At the DFT-r2SCAN level, Cr4CuTlSe8 (space group F-43m, no. 216) shows an average Bader volume per Tl atom of 25.2 Å³, an average Bader volume per Cu atom of 16.4 Å³, an average Bader volume per Cr atom of 10.9 Å³ and an average Bader volume per Se atom of 27.5 Å³.
According to r2SCAN+rVV10, Pb2RaBr6 (space group P-31m, no. 162) has an average Bader volume per Ra atom of 34.0 Å³, an average Bader volume per Pb atom of 25.2 Å³ and an average Bader volume per Br atom of 44.1 Å³.
According to DFT-r2SCAN, Re4Al11 (space group P-1) has an average Bader volume per Re atom of 37.1 Å³ and an average Bader volume per Al atom of 7.0 Å³.
At the r2SCAN+rVV10 level, HfTe3 (hafnium tritelluride) (space group Cmcm, no. 63) shows an average Bader volume per Hf atom of 14.8 Å³ and an average Bader volume per Te atom of 34.5 Å³.
At the DFT-r2SCAN level, Sn2Pt2NbLa (space group Pmn2_1, no. 31) shows an average Bader volume per La atom of 22.0 Å³, an average Bader volume per Nb atom of 15.9 Å³, an average Bader volume per Pt atom of 26.7 Å³ and an average Bader volume per Sn atom of 24.8 Å³.
According to r2SCAN+rVV10, C10H4F4O2 (space group P-1, no. 2) has an average Bader volume per C atom of 10.1 Å³, an average Bader volume per H atom of 3.6 Å³, an average Bader volume per O atom of 16.1 Å³ and an average Bader volume per F atom of 15.5 Å³.
According to r2SCAN+rVV10, C20H14N4O4 (space group P-1, no. 2) has an average Bader volume per C atom of 10.0 Å³, an average Bader volume per H atom of 6.2 Å³, an average Bader volume per O atom of 16.9 Å³ and an average Bader volume per N atom of 11.6 Å³.
According to DFT-r2SCAN, Al2NiSi2 (space group Immm, no. 71) has an average Bader volume per Ni atom of 18.4 Å³, an average Bader volume per Al atom of 7.6 Å³ and an average Bader volume per Si atom of 21.7 Å³.